{"formula": "otherwise H-terminated Si(001)-(2×1) with rebonded SB steps", "case": "reaction GeH2(g) → GeH2* (addition to dangling bonds; the Ge atom bridges the two sites) at the two atoms of the upper terrace's last dimer (bare Si and bare Si), 4.73 nm² surface cell", "xc": "r2SCAN+rVV10", "remark": "this method missed its lab check on barriers; no saddle was found", "activation barrier (from the start of the path) [eV]": 0.00}
{"formula": "amorphous SiO2 with 4.1 OH/nm²", "case": "reaction RuCpEt(CO)2 → Ru(C5H5)Et(CO)* + CO (RuCpEt(CO)2 = dicarbonyl(cyclopentadienyl)(ethyl)ruthenium), 1.45 nm² supercell", "xc": "ωB97M-V//r2SCAN+rVV10", "remark": "r2SCAN+rVV10 missed its lab check on barriers; one patch of a glass that a learned potential made; the slab has a lower form", "activation barrier (from the adsorbed state) [eV]": 2.14, "transition-state energy (relative to the separated reactants) [eV]": 1.11}